Computed values

Within PBE, Hf₄MnSb (P4/mcc) is found to have an a of 6.546 angstrom and a lattice parameter c of 5.877 angstrom. K₃Cl₂Br (P3̄m1) (under biaxial strain of +2% in the (0001) plane) was studied in PBE, where its harmonic mean of the directional hole effective masses equals 1.419 m0. Within PBEsol, Hf₃SiO₈ (Cmmm) is found to have a mass per unit volume of 8.589 g/cm³, an average nearest-neighbor distance of 1.916 angstrom, an a of 6.576 angstrom, a b-axis length of 6.591 angstrom, a lattice parameter c of 6.169 angstrom and a mean bond length between the Hf site and its 6 nearest neighbours of 2.069 angstrom. Within PET-MAD-S 1.6 (machine-learned potential), Hg₃ZnCdSeTe₄ (Cm) (under biaxial strain of +0.8% in the (010) plane) is found to have a mean atomic volume of 33.0 Å^3/atom.